r2SCAN predicts that Li₄SiO₄ (C2, No. 5) has a volumetric mass density of 2.43 g/cm3, an energy above the convex hull of competing phases of 48 meV per atom and a cohesive energy of 4.99 eV/atom. As measured, Li4SiO4 (P21/m) has a density of 2.392 g/cm³ (298 K).